compound	system	theory	remark	result
pristine Al(111) after an uptake of 3.6 H atoms nm⁻²	recoil ejection of AlH from the surface, one run with AlH recoiling as a unit at an initial 3.645 eV along the outward normal, bound to the surface by 6 Al–Al bonds, its Al starting 1.61 Å below the uppermost atom, 0.83 nm² supercell at 0 K	r2SCAN molecular dynamics	-	gain in potential energy (at 10.19 fs) 0.08 eV; gain in potential energy (at 21.2 fs) 0.43 eV; gain in potential energy (at 33.24 fs) 1.11 eV; gain in potential energy (at 46.35 fs) 1.87 eV; gain in potential energy (at 61.75 fs) 2.52 eV; gain in potential energy (at 85.95 fs) 3.01 eV
bare rutile GeO2(110)	recoil ejection of Ge from the surface, kick along the outward normal to the Ge atom, which has 5 Ge-O bonds to the surface and lies 1.48 Å below the highest atom, 1.07 nm² cell at 0 K, one trajectory after a recoil of 15.68 eV	r2SCAN molecular dynamics	-	gain in potential energy (at 77.42 fs) 11.88 eV; gain in potential energy (at 95.42 fs) 12.67 eV; gain in potential energy (at 116.42 fs) 13.00 eV
initially bare TiN(100), then modified (added O: 8.4 per nm²)	recoil ejection of TiO from the surface, kick along the outward normal to the group TiO as a whole with ligands that it shared with its neighbours, which has 1 Ti-N, 3 Ti-O and 1 O-Ti bonds to the surface and whose Ti lies 0.25 Å below the highest atom, 0.71 nm² cell at 0 K, one trajectory after a recoil of 16.47 eV	r2SCAN molecular dynamics	-	gain in potential energy (at 7.77 fs) 1.92 eV; gain in potential energy (at 16.13 fs) 4.34 eV; gain in potential energy (at 25.46 fs) 6.28 eV; gain in potential energy (at 34.53 fs) 8.35 eV; gain in potential energy (at 47.79 fs) 10.00 eV; gain in potential energy (at 62.43 fs) 10.71 eV
initially bare Mo(110), then modified (added H: 14.3 per nm²)	recoil ejection of Mo from the surface, kick along the outward normal to the Mo atom, which has 10 Mo-Mo and 3 Mo-H bonds to the surface and lies 1.08 Å below the highest atom, 0.84 nm² cell at 0 K, one trajectory after a recoil of 8.582 eV	r2SCAN molecular dynamics	-	gain in potential energy (at 13.97 fs) 1.09 eV; gain in potential energy (at 27.17 fs) 2.33 eV; gain in potential energy (at 42.57 fs) 3.48 eV; gain in potential energy (at 57.97 fs) 4.52 eV; gain in potential energy (at 77.77 fs) 5.71 eV; gain in potential energy (at 104.17 fs) 6.82 eV
pristine tungsten (110) surface	one impact of a neutral 75 eV Ar atom, impact along the surface normal, target point offset 0.1 Å from the highest W, initial lateral distances 0.10 Å to top W and 1.48 Å to subsurface W (2.1 Å deep), substrate temperature 0 K, depths referenced to the highest host atom, positive inward	r2SCAN molecular dynamics	one trajectory, not a mean	gain in potential energy (at 673.2 fs) 11.61 eV
clean Si(100) (p(2×2), buckled dimers)	one impact of a neutral 5 eV F atom, impact along the surface normal, target point offset 0.1 Å from the highest Si, initial lateral distances 0.10 Å to top Si and 1.82 Å to subsurface Si (1.4 Å deep), substrate temperature 0 K, depths referenced to the highest host atom, positive inward	r2SCAN molecular dynamics	the total energy wasn't well conserved; one trajectory, not a mean	gain in potential energy (at 94.4 fs) 2.29 eV; gain in potential energy (at 127.4 fs) 1.91 eV; gain in potential energy (at 169.5 fs) 0.52 eV; gain in potential energy (at 217.5 fs) 0.45 eV; gain in potential energy (at 237.3 fs) -0.28 eV; gain in potential energy (at 297.3 fs) -0.77 eV
freestanding 1L h-BN	one impact of a neutral 35 eV Ar atom, vertical incidence, aimed 0.1 Å from the highest B, line passing 0.10 Å from an B and 1.38 Å from an N, both at z = 0 (the top), slab 0 K, depth below the host's top atom, negative above	r2SCAN molecular dynamics	one trajectory, not a mean	gain in potential energy (at 1 fs) -0.03 eV; gain in potential energy (at 6 fs) 0.11 eV; gain in potential energy (at 11 fs) 1.44 eV; gain in potential energy (at 16.3 fs) 7.70 eV; gain in potential energy (at 21.1 fs) 17.39 eV; gain in potential energy (at 24.5 fs) 15.91 eV
HfO₂(1̄11) (monoclinic, clean surface)	recoil ejection of Hf from the surface, kick 25° from the outward normal at a random open azimuth to the Hf atom with 6 Hf-O bonds to the surface, 0.91 Å below the highest atom, 1.31 nm² cell at 0 K, single trajectory after a 28.91 eV recoil	r2SCAN molecular dynamics	may be off, as the trajectory didn't conserve energy well	gain in potential energy (at 11.1 fs) 2.35 eV; gain in potential energy (at 21.53 fs) 5.48 eV; gain in potential energy (at 32.93 fs) 7.35 eV; gain in potential energy (at 44.68 fs) 8.74 eV; gain in potential energy (at 59.83 fs) 10.66 eV; gain in potential energy (at 74.12 fs) 13.12 eV
free sheet of graphene	one impact of a neutral 5 eV Cl atom, incident along the normal, on a line that passes 1.10 Å from C at the top and 1.11 Å from C at the top, slab at 0 K, depths below the host's highest atom, negative above it	r2SCAN molecular dynamics	one trajectory, not a mean	gain in potential energy (at 1.3 fs) -1.13 eV; gain in potential energy (at 12.2 fs) -1.03 eV; gain in potential energy (at 24.9 fs) 0.85 eV; gain in potential energy (at 36.4 fs) 3.12 eV; gain in potential energy (at 54.5 fs) 1.49 eV; gain in potential energy (at 80.5 fs) 1.02 eV
single WS₂ sheet	one impact of a neutral 15 eV Ar atom, along the surface normal, projectile path 0.49 Å from S at the top and 1.42 Å from W 1.6 Å down from the top, 0 K slab, depths from the highest atom of the host, negative above it	r2SCAN molecular dynamics	one trajectory, not a mean	gain in potential energy (at 69 fs) 5.45 eV; gain in potential energy (at 83.9 fs) 5.87 eV; gain in potential energy (at 96.5 fs) 6.50 eV; gain in potential energy (at 108.7 fs) 6.33 eV; gain in potential energy (at 120.9 fs) 5.75 eV; gain in potential energy (at 162.6 fs) 2.89 eV
amorphous SiO₂ with 4.1 Si-CH₃ per nm²	one impact of a neutral 25 eV H atom, polar angle 0°, incoming line 0.98 Å from H (1.2 Å above top) and 1.54 Å from H (1.4 Å above top), 0 K substrate, depths below the host's highest atom, negative above it	r2SCAN molecular dynamics	one trajectory, not a mean; a learned potential made the glass	gain in potential energy (at 5.7 fs) 1.41 eV; gain in potential energy (at 6.6 fs) 1.01 eV; gain in potential energy (at 11.2 fs) 0.33 eV; gain in potential energy (at 15.9 fs) 3.68 eV; gain in potential energy (at 17.5 fs) 10.68 eV; gain in potential energy (at 19.3 fs) 4.86 eV
bare Ru(0001)	one impact of a neutral 75 eV Ar atom, incident along the normal, aimed at a point 0.1 Å from the highest Ru atom, on a line that passes 0.10 Å from Ru at the top and 1.48 Å from Ru 2.0 Å below the top, slab at 0 K, depths below the host's highest atom, negative above it	r2SCAN molecular dynamics	one trajectory, not a mean	gain in potential energy (at 0.7 fs) -0.03 eV; gain in potential energy (at 4.1 fs) -0.04 eV; gain in potential energy (at 7.5 fs) 0.07 eV; gain in potential energy (at 10.9 fs) 1.12 eV; gain in potential energy (at 14.5 fs) 14.87 eV; gain in potential energy (at 17.8 fs) 55.28 eV
initially bare cubic TaN(100), then modified (N replaced by O: 1.3 per nm²)	recoil ejection of O from the surface, kick along the outward normal to the O atom, which has 1 O-Ta bond to the surface and is outermost, 0.77 nm² cell at 0 K, one trajectory after a recoil of 9.049 eV	r2SCAN molecular dynamics	-	gain in potential energy (at 5.51 fs) 3.10 eV; gain in potential energy (at 12.94 fs) 6.09 eV; gain in potential energy (at 23.48 fs) 7.42 eV; gain in potential energy (at 35.14 fs) 8.02 eV; gain in potential energy (at 51.83 fs) 8.38 eV
reconstructed bare monoclinic ZrO₂(001)	recoil ejection of Zr from the surface, Zr atom 0.92 Å below the topmost atom, with 5 Zr-O bonds to the surface, 12.57 eV recoil along the outward surface normal, 1.07 nm² cell, 0 K, single trajectory	r2SCAN molecular dynamics	may be off, as the trajectory didn't conserve energy well	gain in potential energy (at 10.17 fs) 1.52 eV; gain in potential energy (at 22.06 fs) 3.28 eV; gain in potential energy (at 35.79 fs) 4.81 eV; gain in potential energy (at 48.92 fs) 6.42 eV; gain in potential energy (at 66.3 fs) 7.71 eV; gain in potential energy (at 86.32 fs) 8.54 eV
pristine copper (111) surface	one impact of a neutral 35 eV Ar atom, impact along the surface normal, target point offset 0.1 Å from the highest Cu, initial lateral distances 0.10 Å to top Cu and 1.36 Å to subsurface Cu (2.1 Å deep), substrate temperature 0 K, depths referenced to the highest host atom, positive inward	r2SCAN molecular dynamics	one trajectory, not a mean	gain in potential energy (at 517.2 fs) 6.78 eV
rearranged form of fluorinated rutile TiO2(110), with terminal F and bridging F	recoil ejection of F from the surface, PKA: outermost F with 1 F–Ti bond to the surface, E_PKA = 6.419 eV, direction: outward normal, cell: 1.15 nm², temperature: 0 K, one trajectory	r2SCAN molecular dynamics	-	gain in potential energy (at 7.01 fs) 1.69 eV; gain in potential energy (at 15.67 fs) 3.43 eV; gain in potential energy (at 26.98 fs) 4.59 eV; gain in potential energy (at 38.99 fs) 5.15 eV; gain in potential energy (at 56.27 fs) 5.29 eV
NH₂/NH-terminated amorphous Si₃N₄ after structural rearrangement	one impact of a neutral 25 eV Cl atom, normally incident, aimed 1.12 Å from N at depth 4.2 Å and 0.41 Å from Si at depth 5.2 Å, substrate temperature 0 K, depths relative to the highest substrate atom, negative above it	r2SCAN molecular dynamics	one trajectory, not a mean; a learned potential made the glass	gain in potential energy (at 33 fs) 1.73 eV; gain in potential energy (at 39 fs) 6.41 eV; gain in potential energy (at 45.4 fs) 10.88 eV; gain in potential energy (at 83.6 fs) 14.73 eV; gain in potential energy (at 241.1 fs) 9.29 eV; gain in potential energy (at 362.5 fs) 7.06 eV
hydroxylated α-phase Al₂O₃(0001) bearing 15.3 μ-OH per nm²	recoil ejection of Al from the surface, Al atom 1.76 Å below the topmost atom, with 6 Al-O bonds to the surface, 8.111 eV recoil along the outward surface normal, 1.37 nm² cell, 0 K, single trajectory	r2SCAN molecular dynamics	may be off, as the trajectory didn't conserve energy well	gain in potential energy (at 144.17 fs) 5.29 eV; gain in potential energy (at 160.67 fs) 5.85 eV; gain in potential energy (at 230.69 fs) 5.98 eV; gain in potential energy (at 259.24 fs) 6.03 eV
GaN(0001) with 75% of a monolayer of Cl, counted per top Ga atom	one impact of a neutral 35 eV Ar atom, θi = 0°, aim point 0.1 Å off the centre of the largest gap between the top atoms, impact parameters 0.89 Å to Ga (0.1 Å below the top) and 0.96 Å to N (0.7 Å below the top), T = 0 K, depth zero at the host's topmost atom and positive inward	r2SCAN molecular dynamics	one trajectory, not a mean	gain in potential energy (at 512.9 fs) 12.35 eV
2D MoS₂ (one layer) with added Cl at 2.9 nm⁻²	recoil ejection of Cl from the surface, PKA: outermost Cl with 1 Cl–Mo bond to the surface, E_PKA = 3.439 eV, direction: outward normal, cell: 1.40 nm², temperature: 0 K, one trajectory	r2SCAN molecular dynamics	-	gain in potential energy (at 14 fs) 0.88 eV; gain in potential energy (at 27.08 fs) 1.71 eV; gain in potential energy (at 47.06 fs) 2.37 eV; gain in potential energy (at 71.87 fs) 2.59 eV
initially bare MgO(100) surface with O replaced by 2 F (0.7 per nm²)	recoil ejection of MgF2 from the surface, MgF₂ (bridging ligands included) given a 11.7 eV kick normal to and out of the surface, 4 Mg-O and 5 F-Mg bonds to the surface, Mg lying 1.41 Å below the top atom, 1.41 nm² lateral cell, 0 K, one MD run	r2SCAN molecular dynamics	-	gain in potential energy (at 8.86 fs) 1.11 eV; gain in potential energy (at 18.44 fs) 2.82 eV; gain in potential energy (at 28.82 fs) 4.35 eV; gain in potential energy (at 41.1 fs) 5.80 eV; gain in potential energy (at 57.71 fs) 6.62 eV; gain in potential energy (at 78.86 fs) 8.00 eV